First-principles data

Task: estimate the r2SCAN+rVV10 result for the reaction N-H* + AlH3(NMe3) → N-AlH2(NMe3)* + H2 (first ligand exchange) on (0001) surface of β-Si3N4 covered with NH2 (6.0 nm⁻²) and NH (6.0 nm⁻²) (A_cell = 1.50 nm²) (remark: not checked against measurements).
Answer: adsorption energy before reaction (negative if bound) -0.84 eV, reaction energy (from the separated reactants to the separated products) -1.13 eV, reaction energy (from the separated reactants to the adsorbed products, before desorption) -1.18 eV and desorption energy of the gaseous product 0.05 eV